Computed values

Task: estimate the LDA result for a neutral Sn interstitial (Sn_i) in SnZrS3Se in #31 (supercell of 24 atoms).
Answer: calculated energy gap between occupied and unoccupied states 0.000 eV

Task: estimate the SOGGA result for Ge substituting for P in Li5PS in P4/mmm (1 in 8).
Answer: calculated energy gap between occupied and unoccupied states 0.000 eV

Task: estimate the vdW-DF3-opt1 result for Zn2Hg2SeTe3 in #115.
Answer: calculated energy gap between occupied and unoccupied states 0.000 eV

Q: What does SCAN+rVV10 give for In incorporated on the Sn sublattice (In_Sn) (site 2 of 8) in Sn8Si7C in #8 (on 1 of 24 sublattice sites)?
A: The calculated energy gap between occupied and unoccupied states is 0.000 eV.

Task: estimate the LDA result for SnGe15 in #160.
Answer: calculated energy gap between occupied and unoccupied states 0.000 eV

Q: What does HSE06 give for a neutral Li interstitial (Li_i) in OsFrF6 in #148 (supercell of 24 atoms)?
A: The calculated energy gap between occupied and unoccupied states is 0.059 eV, the total spin moment per cell is 8 Bohr magnetons and the maximum local spin moment is 1.716 Bohr magnetons.

Q: What does RS-DDH give for Sb substituting for Se in Cd2Zn2S3Se in P2 (1 in 4)?
A: The calculated energy gap between occupied and unoccupied states is 0.871 eV, the total spin moment per cell is 1 Bohr magnetons and the maximum local spin moment is 0.259 Bohr magnetons.

Task: estimate the GFN1-xTB (tight binding) result for Ti incorporated on the Nb sublattice (Ti_Nb) (site 2 of 2) in triclinic NbS3 (on 1 of 8 sublattice sites).
Answer: calculated energy gap between occupied and unoccupied states 0.000 eV